Simulation summary

1. Q³ α-cristobalite SiO2(101) surface (4.9 SiOH nm⁻²), band of the bend of OH bonded to La and Si (one mode per cell) at the reacting site after the step La-O-H* + Hf(NMe2)4 → La-O-Hf(NMe2)3* + HNMe2 (earlier: LaCp3 binds at O-H and loses Cp as CpH, then H2O replaces the grafted group's Cp with OH, releasing CpH (twice)), lateral cell size 1.6 nm²: GGA-PBEsol (remark: such values missed their lab check in r2SCAN+rVV10; another conformer than in r2SCAN+rVV10; other bonds also changed, which the equation doesn't show; the product may have lower forms) harmonic frequency 1002 cm-1
2. ruthenium aluminide (RuAl) (Pm-3m, #221), vacancy-assisted Sb migration, Al-site substitutional–vacancy pair, vacancy also on the Al site: r²SCAN (remark: a structure wasn't relaxed in its final electronic state; in the lowest pair an atom of Ru has filled the Al vacancy and left its own site empty) net atomic charge of Sb from Bader analysis, lowest-energy state 0.31 e, magnetic moment of Sb in the lowest-energy state 0 μB, ΔV_rel (ground state) 4.8 Å3, shortest Sb-Ru distance in the lowest-energy state 2.59 Å, shortest Sb-Al distance in the lowest-energy state 3.00 Å
3. bare C54-phase TiSi2(001), C atom (bonded to H, 2 C and Zr; one of 5 alike) of intact adsorbed ZrCp(NMe2)3, surface coverage 0.64 nm⁻²: r2SCAN on r2SCAN+rVV10 geometries (remark: the thin slab distorts; the surface is metastable, as it has a lower form; at best metastable, as a reacted form is lower) Bader atomic charge q(C) in the electronic ground state -0.09 e, spread of initial-state C 1s binding-energy shifts over like sites (maximum minus minimum) 0.06 eV
4. bare (0001) surface of α-Al2O3, N atom (bonded to H, and to O and Al of the surface; donating an H bond to O) of intact adsorbed NH, surface coverage 0.73 nm⁻²: r2SCAN on r2SCAN+rVV10 geometries (remark: less sure, as electrons probably drifted into a level that the hole pulls down) N Bader charge (core-hole state, incl. hole charge) -0.78 e, adsorbate Bader electron gain in the core-hole state (overstates charge transfer) 0.63